A neutral Cd_Sn center in CdSnZnO3 [No. 11] (24-site supercell, all Δμ = 0 relative to the elemental phases) was studied in mBEEF (remark: doubtful: it includes the strain energy of another functional's geometry), where its formation energy equals 1.45 eV.

CaMgS2O8 [No. 164] was studied in MACE-MPA-0+D3(BJ) (machine-learned potential), where its shear modulus (Hill average) equals 29.74 GPa, its Young's modulus (Hill average) equals 78.59 GPa, its elastic constant C11 equals 141.2 GPa, its elastic constant C12 equals 77.64 GPa, its elastic constant C13 equals 36.60 GPa and its elastic constant C33 equals 99.90 GPa.

Within DFT-PBEsol, Gd substituting for Pb in rock-salt PbTe [Fm-3m] (1 in 16) is found to have a lattice constant a of 6.439 Å, a mean distance from the doped site to its 6 nearest neighbours of 3.139 Å and a change in volume per atom of -0.258 %.

Within DFT-PBEsol, a neutral P_Cu center in ScCu4P2 [No. 136] (28-site supercell, all Δμ = 0 relative to the elemental phases) is found to have a formation energy of 1.76 eV.

Within DFT-PBEsol, a neutral Br vacancy (11-fold site) in BaBr2 [P31m] (27-atom cell, Br-rich) is found to have a formation energy of 4.01 eV.

A neutral V_Cu center in MgPd9Cu2 [No. 123] (48 atoms per supercell) was studied in DFT (r2SCAN), where its mean outward shift of the defect site's first shell of neighbours equals -0.017 Å and its largest shift of a host atom equals 0.023 Å.

a (10-10)-oriented CaMgIn surface [No. 189] (d_slab = 20.7 Å) was studied in SG4 (remark: doubtful: it includes the strain energy of another functional's geometry), where its surface energy equals 0.93 J/m².

The (010) surface of La2FeGe4 [Amm2] (8.7 Å film) was studied in DFT-PBEsol, where its calculated band gap equals 0.00 eV.

Ba3Zn2P4 [C2/m] was studied in DFT-PBEsol, where its formation energy equals -0.88 eV per atom.

Sn substituting for Si (site 3 of 3) in Y2Ir3PtSi4 [C222] (1 in 12) was studied in DFT-PBEsol, where its density of states within about 0.4 eV of the Fermi level equals 0.461 states/eV per atom.

Ba4IrCuZn2 [No. 187] was studied in hybrid DFT (HSE06) (remark: doubtful: it includes the strain energy of another functional's geometry), where its formation energy equals -0.21 eV per atom.

A neutral Ga vacancy (site 1 of 4) in Ga2AlN3 [Pm] (48-atom cell, from the pure elements) was studied in hybrid DFT (HSE06), where its formation energy equals 7.81 eV.